trigonal GaAl2N3 (P3m1, trigonal) (biaxially strained by +2% in the (0001) plane) was studied in GGA-PBE, where its lattice constant a equals 3.210 Å, its lattice constant c equals 7.654 Å, its density equals 4.029 g/cm³, its mean distance to the nearest neighbour equals 1.923 Å, its shortest distance from Al to its first shell of neighbours equals 1.900 Å and its longest distance from Al to its first shell of neighbours equals 1.948 Å. Within GGA-PBEsol, monoclinic HfGeSi4N8 (Pm, monoclinic) (biaxially strained by -1.2% in the (001) plane) is found to have a lattice constant a of 7.709 Å, a lattice constant b of 2.979 Å, a lattice constant c of 7.836 Å, a density of 4.902 g/cm³, a mean distance to the nearest neighbour of 1.756 Å and a shortest distance from Hf to its first shell of neighbours of 1.944 Å. Within GGA-PBE, hexagonal ordered InGa0.5Al0.5O3 (P-6m2, hexagonal) (biaxially strained by -1.5% in the (0001) plane) is found to have a lattice constant a of 3.279 Å, a lattice constant c of 12.28 Å, a density of 6.132 g/cm³, a mean distance to the nearest neighbour of 1.980 Å, a shortest distance from Ga to its first shell of neighbours of 1.893 Å and a longest distance from Ga to its first shell of neighbours of 2.016 Å. A 2D form of ZrSnSe3Te was studied in GGA-PBEsol, where its lattice constant a equals 3.736 Å, its lattice constant b equals 6.832 Å, its mean distance to the nearest neighbour equals 2.689 Å, its height between the outermost atoms equals 3.477 Å, its shortest distance from Sn to its first shell of neighbours equals 2.713 Å and its longest distance from Sn to its first shell of neighbours equals 2.953 Å.